PtPd₂NiSi₄ [No. 6] by DFT-PBEsol → DOS within ~0.2 eV of EF 0.279 states/eV per atom
SnC₂ [No. 164] by DFT-r2SCAN → DOS within ~0.2 eV of EF 0.158 states/eV per atom
rock salt lanthanum monotelluride [No. 225] by WC → DOS within ~0.2 eV of EF 0.673 states/eV per atom, average Fermi velocity 6.814 10⁵ m/s
Ti₂MoN₃ [No. 164] by DFT-PBE → DOS within ~0.2 eV of EF 0.509 states/eV per atom
Hf₂Nb₂CN₃ [No. 6], (001) biaxial strain, ε = +1.5% by SCAN → DOS within ~0.2 eV of EF 0.259 states/eV per atom
TaNbTe5 [Pm] by DFT-PBE → DOS within ~0.2 eV of EF 0.767 states/eV per atom
NiMgZn2 [P4/mmm] by DFT (LDA) → DOS within ~0.2 eV of EF 0.401 states/eV per atom
V₂S₂SeTe [No. 156] by r2SCAN+rVV10 → DOS within ~0.2 eV of EF 0.469 states/eV per atom, spin polarization around the Fermi energy 67.51 %, maximum local spin moment 1.381 Bohr magnetons
Nb₄CN₂ [No. 139], (001) biaxial strain, ε = -0.75% by DFT-PBEsol → DOS within ~0.2 eV of EF 0.472 states/eV per atom
VW₂ [No. 69], (001) biaxial strain, ε = +1.6% by RPBE → DOS within ~0.2 eV of EF 0.593 states/eV per atom, average Fermi velocity 5.721 10⁵ m/s, strain energy Es 9.769 meV atom⁻¹, average in-plane stress (σxx + σyy)/2 (tensile > 0) 6.298 GPa
AuCuSn₂ [No. 187] by DFT-PBE → DOS within ~0.2 eV of EF 0.337 states/eV per atom
NiMn [No. 166] by AM05 → DOS within ~0.2 eV of EF 1.711 states/eV per atom, average Fermi velocity 2.718 10⁵ m/s, maximum local spin moment 0.302 Bohr magnetons